Simulation summary

Formula & Case & Method & Remark & Result \\
\hline
F-doped β-Ga$_{2}$O$_{3}$ (C2/m, 1.11% of O sites substituted, 6.3×10²⁰ cm⁻³) & neutral dopants periodically arranged on C$_{s}$ sites adjoining 3 Ga (including 1 tetrahedral), undoped lattice constants from r2SCAN, SOC omitted & LAK on r2SCAN geometries & not checked against measurements; another form is close in energy, and other methods may prefer it & number of free electrons per dopant atom 1 \\
4H-SiC & diffusion of Si-site P via Si vacancies, path: the lowest for long-range travel within one plane, charge -2 & r2SCAN & not checked against measurements & diffusion barrier 3.42 eV \\
Ruddlesden-Popper Sr4Ti3O10 & (001) film at -3% biaxial strain, space group Cmce, the ideal Ruddlesden-Popper cell's axes a ≤ b & PBEsol & the same calculation in PBEsol on the r2SCAN+rVV10 structure missed its lab check; the Ruddlesden-Popper cell can't hold tilts that may lower it & electronic dielectric constant along a 5.82; ion-clamped dielectric constant along b 5.82; high-frequency relative permittivity parallel to the c axis 5.43 \\
an isolated pair of neutral I and Lu atoms & lowest electronic state found, spin-unrestricted & scalar-relativistic Hartree-Fock & unlike r2SCAN's & number of unpaired electrons (n$_{α}$ − n$_{β}$) at r = 0.4 Å 2; number of unpaired electrons (n$_{α}$ − n$_{β}$) at r = 1.2 Å 2; number of unpaired electrons (n$_{α}$ − n$_{β}$) at r = 1.3 Å 2 \\
adsorbate-free Co(0001) & surface Co atom (bonded to 9 Co, and to 2 F of the adsorbate; 0.1 Å above the adsorbate-free surface's top heavy atom) beside reacted ClF3 (split into Cl (on Co) and 3 × F (on Co)), surface concentration Γ = 1.19 nm⁻² & r2SCAN ΔSCF on r2SCAN+rVV10 geometries & its lab check passed, but had no case like this; other products may be lower; about the mean of a spin-split line & ΔE$_{B}$(Co 2p3/2) relative to the substrate line -0.02 eV; initial-state contribution to the Co 2p3/2 core-level shift relative to the substrate peak -0.16 eV; Co 2p3/2 final-state shift vs. the substrate line 0.14 eV \\
P(NH$_{2}$)(g) dissociating to P(g) and NH$_{2}$(g) & - & B2GP-PLYP-D3(BJ)//ωB97X-D3(BJ) & not checked against measurements; a ground state's spin is unsure & energy required to break the bond at T = 0 K 3.07 eV \\
the gas-phase reaction Sn(iPr)(NMe2)3 + HF → SnF(NMe2)3 + C3H8 & - & transition-state theory on PBE0-D3(BJ) & not checked against measurements; the barrier from the reactants' complex may be much higher & log10 of the pseudo-first-order rate constant in s⁻¹ at 100 Pa of co-reactant and 200 °C -6.9; log10 of the pseudo-first-order rate constant in s⁻¹ at 100 Pa of co-reactant and 300 °C -5.2; log10 of the pseudo-first-order rate constant in s⁻¹ at 100 Pa of co-reactant and 400 °C -4.0 \\
Ce-doped m-Hf$_{0.5}$Zr$_{0.5}$O$_{2}$ (P21/c), 9.38 cat% Ce & zero stress, one Zr$_{15}$Hf$_{14}$Ce$_{3}$O$_{64}$ special quasirandom structure (SQS) & r2SCAN+rVV10 & - & effective coordination number of cerium 6.7; average length of bonds to Ce 2.251 Å; effective coordination number of hafnium 6.7; average length of bonds to Hf 2.132 Å; effective coordination number of zirconium 6.7; average length of bonds to Zr 2.146 Å \\